| crystal | symmetry | case | theory | remark | result |
|---|---|---|---|---|---|
| splitting of CCHCCHC* into co-products CCHC* and CHC* on the (0001) face of ruthenium | - | - | rev-vdW-DF2 | - | breaking C–C bond length in the transition state 2.12 Å; ν‡ (magnitude of the imaginary frequency, fixed slab) 346 cm^-1; transition-state net Bader charge of the adsorbate -1.42 e; zero-point vibrational energy correction to the forward reaction barrier -0.09 eV |
| W5Si3 | I4/mcm | W on Si's site, site of multiplicity 4 and symmetry 422 | r2SCAN + dilute-defect thermodynamics with r2SCAN vibrations | not checked against measurements | log10 of the equilibrium defect site fraction (per lattice site) at 400 °C, on-stoichiometry -13.2; log10 of the equilibrium defect concentration per lattice site at 400 °C with 0.2 at.% excess Si -19.4; log10 of the equilibrium defect concentration per lattice site at 400 °C with 0.2 at.% excess W -10.9 |